Formula; Symmetry; Case; Theory; Remark; Result; measured
tetragonal Pt₂Si (101) on a cubic CaO (100) substrate; -; -; r²SCAN+rVV10; this method failed a lab check: work of separation; ideal work of separation 1.10 J m-2; -
tetragonal NbPd₃ (112) on a tetragonal Pa (110) substrate; -; -; r²SCAN+rVV10; -; "ideal work of separation 3.82 J m-2; shortest distance across the interface 2.74 Å; work function of NbPd₃ minus that of Pa 1.29 eV"; -
P-3m1 SnS2(0001) on F-43m BeSe(111)A; -; -; r²SCAN+rVV10 with HSE06 band edges; -; "valence-band offset (SnS₂ minus BeSe) -1.74 eV; conduction-band offset (SnS₂ minus BeSe) -2.79 eV"; -
α-FeSi₂/BeTe (110) interface; -; -; r²SCAN with HSE06 band edges; "this method failed a lab check: a barrier's change between two contacts on one III–V crystal; this method failed a lab check: a barrier's change between two nitrides or other such compounds on Si or Ge"; "n-type Schottky barrier height 1.54 eV; p-type Schottky barrier height 0.869 eV"; -
Li₂ZnBe₃B₂O₈; #81; -; r2SCAN; -; "misfit strain for the best symmetry-preserving match to Ge(001) 2.1 %; ε_misfit for the best simple lattice match to Ge(001) without symmetry breaking 2.1 %; misfit strain for the best simple lattice match to Ge(001) 2.1 %"; -
monoclinic LiTa₃O₈ (110)/orthorhombic Y₃TaO₇ (100); -; -; r²SCAN+rVV10 with HSE06 band edges; -; "valence-band offset (LiTa₃O₈ minus Y₃TaO₇) -1.75 eV; conduction-band offset (LiTa₃O₈ minus Y₃TaO₇) -1.91 eV"; -
cubic AlAs (110)/monoclinic Ga₂O₃ (100); -; -; r²SCAN+rVV10 with HSE06 band edges; -; "valence-band offset (AlAs minus Ga₂O₃) 2.89 eV; conduction-band offset (AlAs minus Ga₂O₃) 0.701 eV"; -
a-ZrO₂–Pt₃Al interface; -; -; r2SCAN; "a learned potential made the glass; this method failed a lab check: effective work function on HfO₂"; effective work function 4.75 eV; -
Ho2PtAl3; R-3m; -; r2SCAN; -; volume per atom 18.9 Å³/atom; -
Hf (0001) coating on Sc₂O₃ (110) (bixbyite type); -; -; r²SCAN+rVV10; this method failed a lab check: a work of adhesion's change between two substrates; "ideal work of separation 1.86 J m-2; effective work of adhesion min(W_sep, 2γ_metal) 1.86 J m-2; equilibrium contact angle 98.1 °"; -
tetragonal Ca₄As₂O (001)/rhombohedral MgCN₂ (011̄2); -; -; r²SCAN+rVV10 with HSE06 band edges; -; "valence-band offset (Ca₄As₂O minus MgCN₂) 2.66 eV; conduction-band offset (Ca₄As₂O minus MgCN₂) -0.510 eV"; -
cubic RbCaF₃ (110) on an orthorhombic LaYO₃ (001) substrate; -; -; r²SCAN+rVV10; -; "ideal work of separation 1.81 J m-2; shortest distance across the interface 2.25 Å"; -
cubic Pt (111) on a tetragonal CoSn₂ (100) substrate, fit 2; -; -; r²SCAN+rVV10; -; "ideal work of separation 2.71 J m-2; shortest distance across the interface 2.53 Å; work function of Pt minus that of CoSn₂ 1.46 eV"; -
cubic KMgF₃ (100) on a cubic KZnF₃ (100) substrate; -; -; r²SCAN+rVV10; -; "ideal work of separation 1.41 J m-2; shortest distance across the interface 1.96 Å; interface dipole potential 1.11 eV"; -
trigonal MgCl₂ (0001) on a cubic KCl (100) substrate; -; -; r²SCAN+rVV10; -; "ideal work of separation 0.166 J m-2; shortest distance across the interface 3.54 Å; interface dipole potential -0.0461 eV"; -
orthorhombic AlGaN₂ (010) [wurtzite (10-10)] on an orthorhombic Al₄CO₄ (110) substrate; -; -; r²SCAN+rVV10; -; "ideal work of separation 1.42 J m-2; shortest distance across the interface 1.96 Å; interface dipole potential -0.888 eV"; -
CdIn2GeN4; I-42m; -; HSE06; -; smallest vertical energy difference, up to 5 eV, between the electron band and the next band near the conduction band edge in HSE06 2.85 eV; -
D024 DyAl₃; -; partner: Mg(0001); r2SCAN; -; r²SCAN adhesion energy per unit area on magnesium (0001) 1.68 J m-2; -
Hf2RuZn; Fm-3m; -; r2SCAN; -; net spin moment 0.00 μB per atom; -
Ir/Si (111) interface; -; -; r2SCAN; -; interfacial energy γ -2.45 J m-2; -
cubic Au (111) on a cubic YbHg (111) substrate; -; -; r²SCAN+rVV10; -; "ideal work of separation 2.46 J m-2; shortest distance across the interface 2.83 Å; work function of Au minus that of YbHg 2.53 eV"; -
amorphous SiO2/HfO2 with an oxide layer of 75% Ta and 25% Al; -; -; r2SCAN; a learned potential made the glass; "gate threshold voltage shift 0.017 V; change in thickness on adding the layer 2.98 Å; energy per cation relative to the crystalline oxide 0.261 eV"; -
cubic CaS (100)/tetragonal ZnIn₂Se₄ (100); -; -; r²SCAN+rVV10 with HSE06 band edges; -; "valence-band offset (CaS minus ZnIn₂Se₄) 1.01 eV; conduction-band offset (CaS minus ZnIn₂Se₄) 2.59 eV"; -
cubic LaSn₃ (111)/hexagonal BN (0001); -; -; r²SCAN+rVV10 with HSE06 band edges; this method failed a lab check: a barrier's change between two metals on one substrate; "n-type Schottky barrier height 2.15 eV; p-type Schottky barrier height 3.37 eV"; -
InAs/In₀.₁₈₇₅Al₀.₈₁₂₅Sb interface, strained to AlAs₀.₂₅Sb₀.₇₅ (001); -; -; HSE06 + spin-orbit coupling; -; "conduction-band offset (In₀.₁₈₇₅Al₀.₈₁₂₅Sb minus InAs) 1.28 eV; valence-band offset (InAs minus In₀.₁₈₇₅Al₀.₈₁₂₅Sb) -0.393 eV; computed energy gap of InAs 0.307 eV; computed energy gap of In₀.₁₈₇₅Al₀.₈₁₂₅Sb 1.20 eV"; -
cubic KCl (100) on a tetragonal Cu₂CdSnTe₄ (001) substrate; -; -; r²SCAN+rVV10; -; "ideal work of separation 0.268 J m-2; shortest distance across the interface 2.41 Å; interface dipole potential -1.01 eV"; -
Ge/Si on Si(001); -; -; HSE06 + spin-orbit coupling; -; "conduction-band offset (Si minus Ge) -0.392 eV; valence-band offset (Ge minus Si) 1.06 eV; computed energy gap of Ge 0.455 eV; computed energy gap of Si 1.12 eV"; the interface of Si with Ge: conduction band offset 0.12 eV (Si's edge is the higher, 298 K, n-n heterojunction, Ge grown on cleaved Si, capacitance-voltage), valence band offset 0.21 eV (in size, capacitance-voltage)
hexagonal Ru (0001) on a rhombohedral Al₂O₃ (0001) substrate; -; -; r²SCAN+rVV10; this method failed a lab check: work of separation; ideal work of separation 2.11 J m-2; -
Si/Si0.46875Ge0.40625Sn0.125 on Ge0.99Sn0.01(001); -; -; HSE06 + spin-orbit coupling; -; "conduction-band offset (Si₀.₄₆₈₇₅Ge₀.₄₀₆₂₅Sn₀.₁₂₅ minus Si) 0.631 eV; valence-band offset (Si minus Si₀.₄₆₈₇₅Ge₀.₄₀₆₂₅Sn₀.₁₂₅) -0.290 eV; computed energy gap of Si 0.442 eV; computed energy gap of Si₀.₄₆₈₇₅Ge₀.₄₀₆₂₅Sn₀.₁₂₅ 0.783 eV"; -
P6/mmm MgB2(10-11) on P63mc MgTe(10-10); -; -; r²SCAN+rVV10 with HSE06 band edges; this method failed a lab check: a barrier's change between two metals on one substrate; "n-type Schottky barrier height 1.36 eV; p-type Schottky barrier height 1.76 eV"; -
rhombohedral YOF (0001)/monoclinic LaTaO₄ (011); -; -; r²SCAN+rVV10 with HSE06 band edges; -; "valence-band offset (YOF minus LaTaO₄) 0.00571 eV; conduction-band offset (YOF minus LaTaO₄) 1.67 eV"; -
MoSi₂N₄ monolayer supported on HfSiS; -; -; r²SCAN+rVV10; -; "unrelaxed separation energy per unit area 0.317 J m-2; out-of-plane spacing between the 2D layer and the electrode 3.28 Å; WF of the contact 4.75 eV; sheet-induced vacuum level shift -0.0807 eV"; -